Simulation summary

La2CuSe4O12 (P2_1/c); DFT-HSE06; maximum magnitude of the atomic-sphere moment μ(Cu): 0.74 Bohr magnetons
MoRh2Zn2 (Cmmm); DFT-r2SCAN; principal component of the electric field gradient at the molybdenum site: 1.95 ×10²¹ V/m²; Mo quadrupolar asymmetry parameter ηQ: 0.65; modulus of the molybdenum nuclear quadrupole coupling e²Qq/h: 1.04 MHz; highest-frequency Mo NQR line: 0.291 MHz; principal component of the electric field gradient at the rhodium site: 4.03 ×10²¹ V/m²; Rh quadrupolar asymmetry parameter ηQ: 0.29
Sr2CuO5C (I4/m); DFT-r2SCAN; mean atoms-in-molecules (AIM) charge on Sr: 1.63 e; mean atoms-in-molecules (AIM) charge on Cu: 1.08 e; mean atoms-in-molecules (AIM) charge on C: 2.36 e; mean atoms-in-molecules (AIM) charge on O: -1.34 e
Mo2Mn3Ni (P63/mmc); DFT-r2SCAN; DOS at the Fermi level: 0.71 per eV per atom
V4NbTi (F-43m); DFT-r2SCAN; shear modulus μ: 19.7 GPa; modulus of elasticity in tension: 56.8 GPa; Poisson's ratio (μ): 0.44; theoretical density: 6.40 g/cm3; bulk modulus under hydrostatic loading: 168 GPa; elastic anisotropy index Aᵁ: 0.11
ZnIr2Mg3Y3 (P-62m); DFT-r2SCAN; shear modulus μ: 34.0 GPa; modulus of elasticity in tension: 89.8 GPa; Poisson's ratio (μ): 0.32; theoretical density: 6.95 g/cm3; bulk modulus under hydrostatic loading: 83.9 GPa; elastic anisotropy index Aᵁ: 0.20
K3AuGe4 (Pmmn); r2SCAN+SOC; spin splitting of the valence band: 0.00 meV; valence-band spin-splitting coefficient α: 0.00 eV Å; conduction band spin-splitting energy: 0.00 meV; SOC-induced spin-splitting parameter α (conduction band): 0.00 eV Å
HfSc2Rb2S6 (C2/m); r2SCAN+rVV10 shifted to the HSE06 gap; static refractive index n(0): 2.29; electronic part of the relative permittivity (εel): 5.24; index of refraction n for 589 nm light: 2.44; long-wavelength refractive-index anisotropy: 0.185; birefringence (λ = 589 nm): 0.257; Abbe number: 10
MnZnSe2 (R3m); r2SCAN shifted to the HSE06 gap; refractive index for 589 nm light polarised normal to the c axis: 2.61; refractive index n in the crystallographic c direction at λ = 589 nm: 2.58
PaFeH6 (R-3m); DFT-r2SCAN; average electron effective mass: 5.90 m_0
Sr2Rb3SbO6 (C2/m); DFT-r2SCAN; electron m* at 3° relative to the a axis: 0.39 m_0; electron m* at 3° relative to the a–b plane normal: 0.41 m_0; me* along b: 0.42 m_0
In2IrMg6 (Immm); DFT-r2SCAN; ωp: 4.90 eV; root-mean-square Fermi velocity: 7.29 ×10⁵ m/s; product of resistivity and mean free path: 15.4 ×10⁻¹⁶ Ω m²; lowest plasma frequency ωp: 4.40 eV; largest principal plasma frequency: 5.14 eV; ρ0λ along the best axis: 13.7 ×10⁻¹⁶ Ω m²
KB6 (Pm-3m); DFT-r2SCAN; bare conduction-electron plasma energy Ep: 4.57 eV; lowest plasmon energy ħω_pl: 2.11 eV; interband absorption onset energy: 0.36 eV; transparency bandwidth above the plasmon resonance: 0.97 eV; Q_LSP (−ε′/ε″) at 633 nm: 2.4; solar absorptance αs (opaque): 42 %
Cu4Hf2ScSi4 (Immm); DFT-r2SCAN; theoretical band gap Eg: 0.00 eV
SrSe3 (P-42_1m); r2SCAN+rVV10; average electron effective mass: 0.73 m_0
Rb3Sr2PtO6 (C2/m); DFT-r2SCAN; effective hole mass along a direction 8° from the a axis: 2.0 m_0; m* of holes at 8° from the normal to (001): 10 m_0